DFT results

ordered AlAs0.375Sb0.625 (R3m), ordered R3m structure with 12% unlike-atom pairs
functional: DFT-HSE06
calculated direct band gap: 1.167 eV
E_rel (reference: R3m ordering, 25% unlike pairs): -0.925 meV per atom

NbOI2 (C2/m), on the lattice of NbOBr2
functional: HSE06+D3
calculated direct band gap: 1.585 eV

ScBiO4 (Cmmm), (010) biaxial strain, ε = +0.5%
functional: DFT-r2SCAN
calculated direct band gap: 0.564 eV

PbSiO4 (F-43m)
functional: DSH
calculated direct band gap: 5.946 eV

ordered Zn0.2Cd0.2Hg0.6S0.4Te0.6 (Pm), (001) biaxial strain, ε = +1%
functional: r2SCANh
calculated direct band gap: 0.220 eV

hafnium silicate (I41/amd), -1% uniaxial deformation along [001]
functional: AM05
calculated direct band gap: 5.745 eV

CsYCl2Br2 (R3m), same cell size and shape as RbYCl2Br2
functional: DFT (LDA)
calculated direct band gap: 4.017 eV

C20H10N2 (P-1), at 3 gigapascals
functional: DD-RSH-CAM
calculated direct band gap: 1.727 eV

CdZrF6 (R-3)
functional: DFT-HSE06
calculated direct band gap: 8.489 eV

GeSi5 (P2/c), +2% biaxial strain in the (001) plane
functional: GFN1-xTB (tight binding)
calculated direct band gap: 0.257 eV

Sr2AgO2I (R-3m), same cell size and shape as Sr2AgO2Br
functional: DD-r2SCANH
calculated direct band gap: 4.928 eV
50th-percentile optical transition energy: 9.349 eV

ordered GeSb2Se0.5Te3.5 (Pm), shear strain of +2.25% between the [010] and [001] directions
functional: B3LYP
remark: doubtful
calculated direct band gap: 0.834 eV